Relaxed structures from a DFT study of Al(N(CH3)2)3 adsorbed on Al/Sc-terminated Al3Sc(111) precovered with 2.0 (MeCp) per nm²

They can include metastable forms and reference structures, such as a clean host or a free molecule. Learned potentials proposed many of the starting structures, and made any amorphous part.

A slab (Al85C30H46N3Sc28), relaxed in rev-vdW-DF2 with the first 56 atoms held:
192
Lattice="15.3199 0 0 -7.66 13.2674 0 0 0 27.5" pbc="T T F"
Sc 0 0 6
Al 7.66 0 6
Al 2.736 0.948 6
Al 10.396 0.948 6
Sc 5.471 1.895 6
Al 13.131 1.895 6
Al 0.547 2.843 6
Al 8.207 2.843 6
Al 3.283 3.791 6
Sc 10.943 3.791 6
Al -1.641 4.738 6
Al 6.019 4.738 6
Sc 1.094 5.686 6
Al 8.754 5.686 6
Al -3.83 6.634 6
Al 3.83 6.634 6
Al -1.094 7.581 6
Sc 6.566 7.581 6
Al 1.641 8.529 6
Al 9.301 8.529 6
Sc -3.283 9.477 6
Al 4.377 9.477 6
Al -0.547 10.424 6
Al 7.113 10.424 6
Al -5.471 11.372 6
Sc 2.189 11.372 6
Al -2.736 12.32 6
Al 4.924 12.32 6
Al 6.019 0.316 8.364
Al 13.678 0.316 8.364
Al 1.094 1.264 8.364
Sc 8.754 1.264 8.364
Al 3.83 2.211 8.364
Al 11.49 2.211 8.364
Sc -1.094 3.159 8.364
Al 6.566 3.159 8.364
Al 1.641 4.107 8.364
Al 9.301 4.107 8.364
Sc 4.377 5.054 8.364
Al 12.037 5.054 8.364
Al -0.547 6.002 8.364
Al 7.113 6.002 8.364
Al 2.189 6.95 8.364
Sc 9.848 6.95 8.364
Al -2.736 7.897 8.364
Al 4.924 7.897 8.364
Sc 0 8.845 8.364
Al 7.66 8.845 8.364
Al -4.924 9.793 8.364
Al 2.736 9.793 8.364
Al -2.189 10.74 8.364
Sc 5.471 10.74 8.364
Al 0.547 11.688 8.364
Al 8.207 11.688 8.364
Sc -4.377 12.636 8.364
Al 3.283 12.636 8.364
Sc 2.196 2.503 10.724
Sc 7.662 4.457 10.711
Sc -2.179 6.291 10.715
Sc 3.251 8.234 10.703
Al 1.039 10.1 10.744
Sc 8.742 10.115 10.694
Al 3.863 11.066 10.737
Sc -1.08 12.021 10.687
Al 6.545 11.989 10.72
Al -5.97 12.914 10.725
Al 1.626 12.998 10.743
Al 4.394 0.613 10.849
Sc 12.052 0.656 10.775
Al -0.554 1.624 10.752
Al 7.086 1.599 10.824
Al 4.916 3.463 10.805
Al 12.578 3.472 10.787
Al 2.7 5.401 10.778
Al 10.416 5.391 10.792
Al 5.468 6.355 10.805
Al 0.514 7.27 10.845
Al -4.333 8.225 10.819
Al -1.675 9.191 10.782
Al 6.015 9.158 10.819
Al -3.821 11.024 10.837
Al 9.837 2.518 10.852
Al 0.013 4.425 10.856
Al 8.225 7.296 10.852
Al 3.241 3.931 13.018
Al 5.933 4.766 13.033
Sc 2.171 11.395 13.024
Sc 7.663 13.236 12.986
Al 7.676 0.024 13.144
Al 2.659 0.816 13.079
Al 8.137 2.829 13.137
Al -1.696 4.612 13.112
Al 8.867 5.727 13.083
Al 3.841 6.632 13.084
Al -1.242 7.766 13.079
Al 9.486 8.596 13.088
Al 1.57 8.662 13.088
Al 4.353 9.545 13.142
Al 7.069 10.489 13.103
Al -2.772 12.211 13.136
Al 4.922 12.264 13.103
Al 10.34 0.937 13.231
Al 0.524 2.785 13.164
Al -3.82 6.697 13.241
Al -0.585 10.449 13.248
Al -5.46 11.359 13.24
Sc 10.899 3.766 13.365
Sc 5.34 1.92 13.582
Al 13.224 1.857 13.617
Sc 1.067 5.817 13.592
Sc 6.596 7.6 13.553
Sc -3.308 9.535 14.38
H 2.655 2.158 15.472
Al 11.169 1.737 15.649
C 3.739 2.081 15.555
H 8.923 6.602 15.576
C 7.929 7.041 15.604
H 3.161 8.584 15.619
C 4.468 0.87 15.736
N 13.106 1.501 15.669
C 4.655 3.158 15.69
H 4.41 4.215 15.685
H -1.214 5.277 15.699
C -0.193 5.637 15.712
C 6.697 6.345 15.734
C 0.169 7.007 15.684
H -0.516 7.846 15.661
C 7.649 8.433 15.702
H 8.385 9.231 15.738
H 5.093 12.662 15.68
N 10.669 3.572 15.789
H 6.576 5.267 15.791
H 2.431 12.217 15.774
H -3.64 13.149 15.755
C 5.935 2.608 15.944
H 8.721 2.752 15.859
C 0.993 4.875 15.896
C 1.57 7.115 15.881
C 5.67 7.309 15.921
C 6.258 8.603 15.941
H 4.687 10.122 15.92
H -0.748 12.574 15.912
H 6.805 13.136 15.896
C 5.829 1.19 15.994
H -1.414 3.425 16.024
H 1.059 3.801 16.033
H 8.773 4.529 15.976
C 2.075 5.79 15.979
H -6.117 11.261 16.027
C 13.417 0.139 16.142
H 12.42 4.711 16.133
H 4.63 7.086 16.132
H 6.829 3.174 16.177
H 3.1 5.527 16.222
H 1.621 9.248 16.176
H 6.326 10.722 16.232
C 9.281 3.599 16.279
C 2.288 8.376 16.256
H 7.906 0.713 16.351
H -0.319 2.085 16.412
C -1.372 2.42 16.448
H 10.912 5.603 16.356
C 5.641 9.882 16.414
C 6.908 0.263 16.46
C 11.399 4.621 16.509
H -2.553 7.346 16.495
C -2.9 8.375 16.516
C -2.092 9.541 16.532
H -1.006 9.592 16.535
H 10.203 8.126 16.637
C -4.258 8.789 16.578
C -2.956 10.662 16.61
C -4.3 10.21 16.659
H -2.634 11.692 16.707
C 2.51 12.519 16.837
N 10.428 0.669 16.94
C -5.5 11.075 16.925
H 13.292 0.071 17.239
H 2.643 8.314 17.3
H 3.31 11.9 17.301
H -5.187 12.059 17.304
H 1.559 12.232 17.333
H 9.232 3.526 17.384
H 6.769 0.027 17.531
H 13.636 2.459 17.508
H 5.449 9.828 17.499
H 11.438 4.435 17.602
H 9.169 10.614 17.684
C 10.456 1.094 18.328
H 10.722 2.16 18.413
H 9.472 0.957 18.824
H 11.198 0.521 18.928

A slab (Al85C30H46N3Sc28), relaxed in rev-vdW-DF2 with the first 56 atoms held:
192
Lattice="15.3199 0 0 -7.66 13.2674 0 0 0 27.5" pbc="T T F"
Sc 0 0 6
Al 7.66 0 6
Al 2.736 0.948 6
Al 10.396 0.948 6
Sc 5.471 1.895 6
Al 13.131 1.895 6
Al 0.547 2.843 6
Al 8.207 2.843 6
Al 3.283 3.791 6
Sc 10.943 3.791 6
Al -1.641 4.738 6
Al 6.019 4.738 6
Sc 1.094 5.686 6
Al 8.754 5.686 6
Al -3.83 6.634 6
Al 3.83 6.634 6
Al -1.094 7.581 6
Sc 6.566 7.581 6
Al 1.641 8.529 6
Al 9.301 8.529 6
Sc -3.283 9.477 6
Al 4.377 9.477 6
Al -0.547 10.424 6
Al 7.113 10.424 6
Al -5.471 11.372 6
Sc 2.189 11.372 6
Al -2.736 12.32 6
Al 4.924 12.32 6
Al 6.019 0.316 8.364
Al 13.678 0.316 8.364
Al 1.094 1.264 8.364
Sc 8.754 1.264 8.364
Al 3.83 2.211 8.364
Al 11.49 2.211 8.364
Sc -1.094 3.159 8.364
Al 6.566 3.159 8.364
Al 1.641 4.107 8.364
Al 9.301 4.107 8.364
Sc 4.377 5.054 8.364
Al 12.037 5.054 8.364
Al -0.547 6.002 8.364
Al 7.113 6.002 8.364
Al 2.189 6.95 8.364
Sc 9.848 6.95 8.364
Al -2.736 7.897 8.364
Al 4.924 7.897 8.364
Sc 0 8.845 8.364
Al 7.66 8.845 8.364
Al -4.924 9.793 8.364
Al 2.736 9.793 8.364
Al -2.189 10.74 8.364
Sc 5.471 10.74 8.364
Al 0.547 11.688 8.364
Al 8.207 11.688 8.364
Sc -4.377 12.636 8.364
Al 3.283 12.636 8.364
Sc 2.194 2.498 10.725
Sc 7.66 4.454 10.712
Sc -2.18 6.287 10.715
Sc 3.25 8.229 10.703
Al 1.037 10.094 10.745
Sc 8.742 10.111 10.693
Al 3.862 11.06 10.736
Sc -1.082 12.017 10.688
Al 6.543 11.983 10.719
Al -5.974 12.909 10.722
Al 1.625 12.992 10.742
Al 4.392 0.607 10.85
Sc 12.051 0.651 10.774
Al -0.556 1.619 10.75
Al 7.084 1.595 10.823
Al 4.914 3.456 10.8
Al 12.575 3.468 10.786
Al 2.698 5.394 10.779
Al 10.415 5.386 10.792
Al 5.466 6.348 10.808
Al 0.513 7.265 10.844
Al -4.335 8.22 10.823
Al -1.676 9.187 10.785
Al 6.014 9.152 10.818
Al -3.824 11.018 10.83
Al 9.834 2.514 10.853
Al 0.01 4.42 10.856
Al 8.224 7.292 10.851
Al 3.244 3.92 13.02
Al 5.927 4.746 13.035
Sc 2.169 11.385 13.025
Sc 7.66 13.226 12.984
Al 7.676 0.016 13.14
Al 2.653 0.804 13.076
Al 8.129 2.822 13.141
Al -1.702 4.602 13.111
Al 8.866 5.719 13.084
Al 3.834 6.621 13.08
Al -1.245 7.756 13.08
Al 9.478 8.586 13.091
Al 1.567 8.651 13.088
Al 4.352 9.537 13.143
Al 7.068 10.476 13.104
Al -2.776 12.184 13.132
Al 4.92 12.254 13.099
Al 10.337 0.926 13.222
Al 0.518 2.773 13.162
Al -3.823 6.684 13.241
Al -5.461 11.346 13.242
Al -0.59 10.438 13.255
Sc 10.893 3.753 13.37
Sc 6.588 7.582 13.548
Al 13.22 1.846 13.62
Sc 5.334 1.896 13.582
Sc 1.063 5.802 13.587
Sc -3.314 9.511 14.394
H 2.639 2.076 15.469
Al 11.159 1.704 15.645
C 3.724 2.005 15.55
H 8.883 6.522 15.581
C 7.896 6.978 15.6
H 3.128 8.578 15.629
C 4.464 0.8 15.719
N 13.096 1.475 15.67
C 4.629 3.09 15.704
H 4.372 4.144 15.714
H -1.204 5.209 15.702
C -0.189 5.585 15.711
C 6.652 6.302 15.719
C 0.152 6.96 15.688
H -0.547 7.788 15.67
C 7.64 8.374 15.707
H 5.094 12.633 15.666
H -3.633 13.073 15.726
N 10.649 3.537 15.79
H 6.512 5.226 15.772
H 8.389 9.159 15.751
H 2.421 12.176 15.754
H 8.712 2.69 15.873
C 1.01 4.84 15.886
C 1.552 7.09 15.878
C 5.641 7.284 15.906
C 6.252 8.567 15.938
H 4.686 10.09 15.943
H -0.76 12.513 15.901
H 6.803 13.114 15.888
C 5.821 1.129 15.987
C 5.913 2.549 15.956
H 1.093 3.766 16.019
H 8.739 4.468 15.984
C 2.078 5.771 15.967
H -6.144 11.189 16.039
C 13.413 0.111 16.134
H -1.452 3.403 16.06
H 12.381 4.714 16.103
H 4.596 7.079 16.112
H 6.801 3.121 16.2
H 3.108 5.524 16.203
H 1.575 9.225 16.166
H 6.335 10.689 16.205
H 7.901 0.651 16.333
C 9.262 3.546 16.286
C 2.251 8.361 16.257
C 6.903 0.202 16.448
H -0.331 2.074 16.409
H 10.857 5.561 16.387
C 5.653 9.853 16.413
C 13.931 2.391 16.46
C 11.373 4.591 16.509
H -2.58 7.286 16.483
C -2.924 8.317 16.517
H 10.179 8.071 16.615
C -4.281 8.734 16.573
C -2.113 9.479 16.555
H -1.026 9.526 16.566
C -2.974 10.602 16.642
C -4.319 10.154 16.672
H -2.651 11.63 16.755
C 2.504 12.473 16.817
N 10.421 0.623 16.927
C -5.518 11.022 16.934
H 13.287 0.034 17.23
H 2.594 8.306 17.304
H 3.308 11.852 17.274
H -5.204 12.014 17.291
H 1.557 12.182 17.317
H 9.221 3.477 17.392
H 13.628 2.402 17.524
H 5.49 9.81 17.504
H -0.891 13.236 17.52
H 11.45 4.387 17.597
H 9.159 10.575 17.709
C 10.454 1.039 18.317
H 10.719 2.105 18.409
H 9.472 0.898 18.817
H 11.199 0.464 18.912

A slab (Al85C30H46N3Sc28), relaxed in rev-vdW-DF2 with the first 56 atoms held:
192
Lattice="15.3199 0 0 -7.66 13.2674 0 0 0 27.5" pbc="T T F"
Sc 0 0 6
Al 7.66 0 6
Al 2.736 0.948 6
Al 10.396 0.948 6
Sc 5.471 1.895 6
Al 13.131 1.895 6
Al 0.547 2.843 6
Al 8.207 2.843 6
Al 3.283 3.791 6
Sc 10.943 3.791 6
Al -1.641 4.738 6
Al 6.019 4.738 6
Sc 1.094 5.686 6
Al 8.754 5.686 6
Al -3.83 6.634 6
Al 3.83 6.634 6
Al -1.094 7.581 6
Sc 6.566 7.581 6
Al 1.641 8.529 6
Al 9.301 8.529 6
Sc -3.283 9.477 6
Al 4.377 9.477 6
Al -0.547 10.424 6
Al 7.113 10.424 6
Al -5.471 11.372 6
Sc 2.189 11.372 6
Al -2.736 12.32 6
Al 4.924 12.32 6
Al 6.019 0.316 8.364
Al 13.678 0.316 8.364
Al 1.094 1.264 8.364
Sc 8.754 1.264 8.364
Al 3.83 2.211 8.364
Al 11.49 2.211 8.364
Sc -1.094 3.159 8.364
Al 6.566 3.159 8.364
Al 1.641 4.107 8.364
Al 9.301 4.107 8.364
Sc 4.377 5.054 8.364
Al 12.037 5.054 8.364
Al -0.547 6.002 8.364
Al 7.113 6.002 8.364
Al 2.189 6.95 8.364
Sc 9.848 6.95 8.364
Al -2.736 7.897 8.364
Al 4.924 7.897 8.364
Sc 0 8.845 8.364
Al 7.66 8.845 8.364
Al -4.924 9.793 8.364
Al 2.736 9.793 8.364
Al -2.189 10.74 8.364
Sc 5.471 10.74 8.364
Al 0.547 11.688 8.364
Al 8.207 11.688 8.364
Sc -4.377 12.636 8.364
Al 3.283 12.636 8.364
Sc 12.042 0.654 10.708
Sc 2.212 2.529 10.709
Al 12.616 3.491 10.73
Al -0.019 4.395 10.722
Sc 7.676 4.417 10.684
Al 2.782 5.355 10.708
Al 0.531 7.308 10.739
Sc 3.281 8.2 10.731
Sc 8.754 10.121 10.688
Sc -1.088 11.984 10.748
Al -0.529 1.583 10.825
Al 7.085 1.595 10.787
Al 9.813 2.495 10.759
Al 4.949 3.468 10.823
Al 10.374 5.415 10.751
Sc -2.177 6.339 10.781
Al 5.495 6.325 10.817
Al 8.177 7.269 10.829
Al -4.394 8.196 10.847
Al 6.017 9.139 10.798
Al -1.665 9.151 10.764
Al 1.094 10.102 10.846
Al -3.84 11.07 10.81
Al 3.781 11.073 10.751
Al 6.573 12.032 10.805
Al 1.642 12.947 10.823
Al -6.025 12.953 10.812
Al 4.396 0.621 10.856
Sc 10.932 3.814 13.034
Sc 1.095 5.659 12.973
Al 4.34 9.61 13.02
Al 7.046 10.431 13.01
Al 4.873 12.274 13.028
Al 7.656 0.14 13.055
Al 2.705 0.874 13.073
Al 10.393 1.038 13.137
Al 13.108 2.016 13.132
Al 0.535 2.892 13.125
Al 3.267 3.863 13.11
Al -1.629 4.685 13.11
Al 6.006 4.781 13.079
Al 3.758 6.53 13.098
Al 1.581 8.435 13.148
Al 9.204 8.498 13.13
Al -0.64 10.231 13.092
Al -5.441 11.394 13.14
Al 8.248 2.854 13.153
Al 8.737 5.707 13.203
Al 11.412 6.616 13.217
Al -2.767 12.268 13.182
Sc -3.354 9.43 13.368
Sc 15.264 0.021 13.597
Sc 2.126 11.429 13.593
Sc 5.437 1.927 13.655
Al -1.022 7.501 13.708
Sc 6.409 7.64 13.695
H 3.688 8.129 15.488
H -0.335 10.782 15.457
H 8.06 0.054 15.644
C 4.759 7.987 15.619
C 0.691 11.116 15.569
H 5.282 12.248 15.553
C 6.262 12.711 15.616
C 4.222 2.709 15.688
H 3.327 3.328 15.656
H 10.922 4.649 15.736
H -1.63 4.987 15.67
N -1.248 7.097 15.745
Al -3.176 7.395 15.663
C 5.739 9.005 15.738
H 5.566 10.072 15.675
C 7.502 12.031 15.749
C 1.079 12.478 15.659
H 3.412 0.619 15.751
C 14.172 0.838 15.765
C 4.263 1.29 15.769
H 10.952 1.281 15.821
H 13.416 1.619 15.842
H 0.89 3.093 15.798
H 9.709 8.512 15.771
N -3.629 9.247 15.805
C 1.838 10.316 15.817
H 7.65 10.957 15.777
H 8.582 2.21 15.907
C 5.549 3.182 15.885
H 4.865 5.797 15.931
C 5.397 6.74 15.866
H 1.865 9.235 15.903
H -5.482 10.286 15.932
C 5.609 0.903 16.01
C 0.236 1.023 16.036
H 5.856 4.215 15.987
H 7.865 5.105 15.999
H 0.071 5.434 15.989
C 6.971 8.382 16.047
C 2.456 12.535 16.022
C -6.818 13.007 15.997
C 6.402 2.081 16.129
C 6.771 6.978 16.143
C 2.917 11.195 16.083
C -0.983 5.711 16.188
C -5.032 9.322 16.237
H -5.782 12.783 16.239
H -1.717 13.153 16.204
H 7.896 8.894 16.282
H -0.465 8.997 16.272
H -1.862 10.33 16.28
H 3.902 10.885 16.42
H -3.361 11.27 16.366
C 10.832 0.47 16.561
C 0.843 2.29 16.556
C 7.8 6.005 16.63
H 8.801 6.463 16.641
H 0.617 7.628 16.604
C -0.437 7.963 16.615
C -2.914 10.277 16.565
C 7.793 2.207 16.679
C 11.066 4.92 16.799
H 11.824 0.201 16.94
H 1.86 2.118 16.931
N 11.337 6.334 16.925
H 7.889 3.15 17.235
H 11.883 4.279 17.204
H 10.141 4.63 17.338
H -1.168 5.612 17.274
H -5.13 9.227 17.338
H 10.264 0.892 17.406
H 8.008 1.387 17.378
H 0.237 2.675 17.392
H 7.564 5.676 17.658
H -0.791 7.926 17.663
H -2.967 10.099 17.659
C 11.387 6.733 18.32
H -3.68 7.802 18.42
H 10.412 6.576 18.83
H -3.176 6.16 18.901

A slab (Al85C30H46N3Sc28), relaxed in rev-vdW-DF2 with the first 56 atoms held:
192
Lattice="15.3199 0 0 -7.66 13.2674 0 0 0 27.5" pbc="T T F"
Sc 0 0 6
Al 7.66 0 6
Al 2.736 0.948 6
Al 10.396 0.948 6
Sc 5.471 1.895 6
Al 13.131 1.895 6
Al 0.547 2.843 6
Al 8.207 2.843 6
Al 3.283 3.791 6
Sc 10.943 3.791 6
Al -1.641 4.738 6
Al 6.019 4.738 6
Sc 1.094 5.686 6
Al 8.754 5.686 6
Al -3.83 6.634 6
Al 3.83 6.634 6
Al -1.094 7.581 6
Sc 6.566 7.581 6
Al 1.641 8.529 6
Al 9.301 8.529 6
Sc -3.283 9.477 6
Al 4.377 9.477 6
Al -0.547 10.424 6
Al 7.113 10.424 6
Al -5.471 11.372 6
Sc 2.189 11.372 6
Al -2.736 12.32 6
Al 4.924 12.32 6
Al 6.019 0.316 8.364
Al 13.678 0.316 8.364
Al 1.094 1.264 8.364
Sc 8.754 1.264 8.364
Al 3.83 2.211 8.364
Al 11.49 2.211 8.364
Sc -1.094 3.159 8.364
Al 6.566 3.159 8.364
Al 1.641 4.107 8.364
Al 9.301 4.107 8.364
Sc 4.377 5.054 8.364
Al 12.037 5.054 8.364
Al -0.547 6.002 8.364
Al 7.113 6.002 8.364
Al 2.189 6.95 8.364
Sc 9.848 6.95 8.364
Al -2.736 7.897 8.364
Al 4.924 7.897 8.364
Sc 0 8.845 8.364
Al 7.66 8.845 8.364
Al -4.924 9.793 8.364
Al 2.736 9.793 8.364
Al -2.189 10.74 8.364
Sc 5.471 10.74 8.364
Al 0.547 11.688 8.364
Al 8.207 11.688 8.364
Sc -4.377 12.636 8.364
Al 3.283 12.636 8.364
Sc 12.044 0.657 10.731
Al 12.602 3.481 10.715
Al -0.005 4.403 10.747
Sc 7.664 4.427 10.695
Al 2.794 5.377 10.743
Al 10.393 5.403 10.716
Al 0.555 7.291 10.724
Sc 3.294 8.226 10.693
Sc 8.751 10.112 10.687
Sc -1.093 12.021 10.687
Al 4.385 0.625 10.844
Al -0.533 1.588 10.847
Al 7.101 1.59 10.836
Sc 2.199 2.529 10.752
Al 9.796 2.481 10.764
Al 4.936 3.465 10.817
Sc -2.163 6.29 10.767
Al 5.482 6.33 10.826
Al 8.207 7.275 10.822
Al -4.357 8.212 10.783
Al 6.037 9.148 10.797
Al -1.627 9.165 10.817
Al 1.109 10.145 10.818
Al -3.832 11.046 10.816
Al 3.816 11.074 10.799
Al 6.579 12.035 10.805
Al -6.037 12.94 10.806
Al 1.651 12.952 10.843
Sc 10.922 3.82 13.013
Sc 1.103 5.726 13.033
Al 4.923 12.272 13.04
Al 7.692 0.058 13.128
Al 2.703 0.831 13.055
Al 13.107 2.126 13.097
Al 3.262 3.911 13.125
Al 5.966 4.749 13.082
Al 8.811 5.674 13.071
Al 11.396 6.625 13.067
Al -0.959 7.634 13.095
Al 1.636 8.52 13.058
Al 9.381 8.528 13.076
Al 4.459 9.516 13.058
Al -0.525 10.428 13.119
Al 7.08 10.465 13.057
Al -2.76 12.229 13.115
Al 10.374 1.023 13.19
Al 8.225 2.846 13.184
Al 0.489 3.009 13.17
Al 3.818 6.628 13.163
Al -5.416 11.333 13.184
Sc -3.217 9.371 13.488
Sc 15.295 0.035 13.607
Sc 5.394 1.898 13.605
Sc 6.591 7.579 13.624
Al -1.701 4.917 13.73
Sc 2.216 11.395 13.707
H 12.761 0.181 15.512
H 11.047 5.471 15.529
C 13.841 0.158 15.608
H 3.449 0.259 15.619
H -0.962 2.33 15.613
H 9.039 6.98 15.601
Al -1.683 7.435 15.58
H 3.117 9.032 15.622
C 4.221 1.02 15.656
C -0.637 1.299 15.669
C 4.021 2.428 15.669
H 3.064 2.949 15.65
N -2.144 5.466 15.714
C 7.992 7.249 15.675
C 7.459 8.563 15.75
H 8.034 9.485 15.735
C 2.714 10.037 15.719
C 6.925 6.33 15.835
H 1.306 7.101 15.764
N -2.98 8.855 15.82
H 0.513 9.658 15.823
C 1.335 10.373 15.81
C 5.607 0.775 15.852
C 5.285 3.037 15.89
H 7.05 5.254 15.911
H 3.953 5.792 15.873
C 3.465 11.224 15.941
H -5.26 11.428 15.886
C 6.989 12.284 15.874
C 0.681 0.858 15.953
H 10.669 1.175 16.03
H 8.362 1.523 15.989
C 6.267 2.026 16.024
H 5.447 4.099 16.032
C 6.06 8.44 15.979
H -1.478 10.35 16.003
H 4.544 11.285 16.036
H 6.639 11.262 15.992
H -1.601 13.059 15.967
H 11.744 3.936 16.123
C 5.724 7.063 16.061
C 1.251 11.765 16.069
C -7.004 12.714 16.122
H 1.531 1.504 16.158
C 11.834 5.04 16.169
H 10.762 7.499 16.172
H 5.368 9.256 16.169
H -3.143 10.953 16.178
C 2.567 12.294 16.194
H 8.041 3.237 16.288
H -0.149 4.903 16.256
H -5.029 9.201 16.337
H 0.337 12.319 16.271
C -2.469 10.109 16.411
C 7.675 2.218 16.487
C -4.216 8.48 16.52
C -1.175 4.832 16.646
C 4.426 6.51 16.565
H 3.704 7.315 16.748
C -5.904 11.862 16.674
C 10.596 0.362 16.776
H -1.422 3.765 16.769
C 0.978 7.252 16.811
N -0.396 7.684 16.869
H 11.645 5.347 17.215
H 11.563 0.3 17.293
H 1.654 8.008 17.262
H -6.32 11.023 17.252
H -5.255 12.442 17.347
H 1.161 6.302 17.365
H 9.846 0.668 17.518
H 4.585 5.987 17.524
H -2.383 10.046 17.512
H 7.744 2.045 17.576
H -1.207 5.298 17.644
H -4.062 8.42 17.618
C -0.768 7.969 18.242
H -1.846 8.167 18.338
H -0.225 8.851 18.646
H -0.533 7.117 18.919

A slab (Al85C30H46N3Sc28), relaxed in rev-vdW-DF2 with the first 56 atoms held:
192
Lattice="15.3199 0 0 -7.66 13.2674 0 0 0 27.5" pbc="T T F"
Sc 0 0 6
Al 7.66 0 6
Al 2.736 0.948 6
Al 10.396 0.948 6
Sc 5.471 1.895 6
Al 13.131 1.895 6
Al 0.547 2.843 6
Al 8.207 2.843 6
Al 3.283 3.791 6
Sc 10.943 3.791 6
Al -1.641 4.738 6
Al 6.019 4.738 6
Sc 1.094 5.686 6
Al 8.754 5.686 6
Al -3.83 6.634 6
Al 3.83 6.634 6
Al -1.094 7.581 6
Sc 6.566 7.581 6
Al 1.641 8.529 6
Al 9.301 8.529 6
Sc -3.283 9.477 6
Al 4.377 9.477 6
Al -0.547 10.424 6
Al 7.113 10.424 6
Al -5.471 11.372 6
Sc 2.189 11.372 6
Al -2.736 12.32 6
Al 4.924 12.32 6
Al 6.019 0.316 8.364
Al 13.678 0.316 8.364
Al 1.094 1.264 8.364
Sc 8.754 1.264 8.364
Al 3.83 2.211 8.364
Al 11.49 2.211 8.364
Sc -1.094 3.159 8.364
Al 6.566 3.159 8.364
Al 1.641 4.107 8.364
Al 9.301 4.107 8.364
Sc 4.377 5.054 8.364
Al 12.037 5.054 8.364
Al -0.547 6.002 8.364
Al 7.113 6.002 8.364
Al 2.189 6.95 8.364
Sc 9.848 6.95 8.364
Al -2.736 7.897 8.364
Al 4.924 7.897 8.364
Sc 0 8.845 8.364
Al 7.66 8.845 8.364
Al -4.924 9.793 8.364
Al 2.736 9.793 8.364
Al -2.189 10.74 8.364
Sc 5.471 10.74 8.364
Al 0.547 11.688 8.364
Al 8.207 11.688 8.364
Sc -4.377 12.636 8.364
Al 3.283 12.636 8.364
Sc 12.031 0.633 10.728
Sc 2.201 2.536 10.715
Al 12.62 3.47 10.748
Sc 7.673 4.439 10.712
Al 10.403 5.412 10.744
Sc -2.181 6.311 10.713
Sc 3.276 8.219 10.718
Sc 8.753 10.113 10.707
Sc -1.09 12.006 10.72
Al 4.391 0.643 10.815
Al -0.538 1.574 10.834
Al 7.102 1.592 10.845
Al 9.812 2.494 10.775
Al 4.941 3.457 10.794
Al -0.02 4.393 10.764
Al 2.782 5.379 10.751
Al 5.478 6.337 10.824
Al 0.538 7.295 10.752
Al 8.195 7.278 10.817
Al -4.351 8.22 10.814
Al 6.017 9.146 10.81
Al -1.65 9.162 10.836
Al 1.068 10.077 10.767
Al -3.821 11.028 10.801
Al 3.868 11.047 10.754
Al 6.567 12.022 10.824
Al -6.05 12.956 10.786
Al 1.624 12.996 10.772
Al 2.697 0.875 13.034
Sc 10.95 3.794 13.04
Al 5.954 4.717 13.041
Sc 2.188 11.375 13.048
Al -2.798 12.303 13.038
Al 13.107 2.006 13.117
Al 3.269 3.886 13.117
Sc 1.102 5.698 13.051
Al 8.864 5.671 13.102
Al -1.004 7.58 13.121
Al 9.359 8.488 13.053
Al 7.04 10.426 13.077
Al -5.448 11.423 13.074
Al 4.854 12.262 13.116
Al 7.729 0.005 13.195
Al 8.253 2.835 13.193
Al 0.53 2.919 13.178
Al 3.798 6.602 13.17
Al 11.468 6.588 13.17
Al 4.37 9.532 13.156
Al -0.462 10.402 13.183
Al 10.39 0.96 13.294
Al -1.633 4.751 13.255
Al 1.648 8.536 13.285
Sc 15.244 0.045 13.633
Sc 5.429 1.885 13.617
Sc 6.596 7.56 13.602
Sc -3.235 9.456 13.683
H 7.328 5.139 15.612
H 3.387 0.385 15.652
C 4.234 1.064 15.677
C 4.154 2.483 15.715
H 3.243 3.08 15.674
C 7.034 6.186 15.655
C 7.939 7.275 15.739
C 5.714 6.704 15.819
H 9.022 7.195 15.751
H 6.734 11.101 15.785
C 7.048 12.137 15.78
H 5.076 13.206 15.814
C 6.165 13.252 15.778
C 5.597 0.7 15.857
C 14.594 1.171 15.937
C 5.472 2.983 15.921
H -0.75 3.347 15.877
H 4.798 6.118 15.901
C -3.652 8.32 15.938
C 7.18 8.456 15.932
C -4.414 9.521 15.884
H -5.498 9.595 15.927
C -2.186 10.077 15.937
C -3.502 10.609 15.893
H -3.763 11.661 15.944
C -6.947 12.628 15.9
C 0.645 0.782 15.965
C 6.365 1.885 16.04
H -1.338 6.702 16.037
H -4.047 7.31 16.04
H -0.187 8.062 16.014
C 5.8 8.11 16.009
C -2.274 8.656 16.002
H -1.263 10.647 16.041
H -6.05 12.023 16.006
H -1.678 12.955 15.967
H 8.386 1.115 16.117
H 12.977 2.59 16.084
H 5.727 4.023 16.088
H 3.709 8.656 16.091
H 7.599 9.439 16.129
H 4.815 10.043 16.114
H 1.479 1.45 16.172
H 1.737 5.346 16.171
C -1.278 2.501 16.345
H 8.276 2.881 16.272
C -1.165 7.729 16.395
C 7.778 1.934 16.531
C 4.686 9.006 16.457
H 1.365 3.729 16.838
C 1.559 4.775 17.116
H -1.186 2.614 17.439
H -1.096 7.689 17.496
H 7.791 1.841 17.631
H 0.624 5.181 17.56
H 3.109 6.905 17.578
H 4.641 9.026 17.561
N 2.681 4.872 18.023
H 5.718 5.335 18.21
H -4.956 13.169 18.234
C 2.912 6.242 18.443
H 7.07 4.214 18.501
H 4.29 0.632 18.593
H 0.643 1.222 18.669
Al 3.551 3.442 18.681
C 3.24 0.593 18.918
N 2.641 1.914 18.912
C 6.153 4.649 18.951
H 2.029 6.66 18.971
H 3.771 6.309 19.126
C 1.248 1.881 19.324
H 0.807 2.889 19.293
N 5.204 3.626 19.344
H 6.48 5.257 19.819
H 3.209 0.127 19.926
H 6.647 2.173 19.936
C 5.763 2.719 20.329
H 1.137 1.498 20.36
H 5.02 1.973 20.645
H 6.099 3.264 21.235
